MgAg2Zn (Fm-3m) by WC → electronic density of states near the Fermi level (within about 0.2 eV) 0.261 states/eV per atom, average Fermi velocity 13.45 10⁵ m/s
NiPdP(100) (P4/nmm, #129), 14.3 Å slab by r2SCAN meta-GGA → avg. NN distance r_NN 2.253 Å, separation of the film's two opposite outermost atomic planes 13.06 Å, smallest interatomic separation 2.164 Å
V₃B₂ (P4/mbm, #127), As-for-vanadium substitution (12-fold site), on 1 of 18 sublattice sites by HSE06 hybrid DFT → electronic density of states near the Fermi level (within about 0.4 eV) 0.257 states/eV per atom
SnAuCu (I4/mmm, #139), In-for-Au substitution, on 1 of 10 sublattice sites by r2SCAN meta-GGA → electronic density of states near the Fermi level (within about 0.4 eV) 0.301 states/eV per atom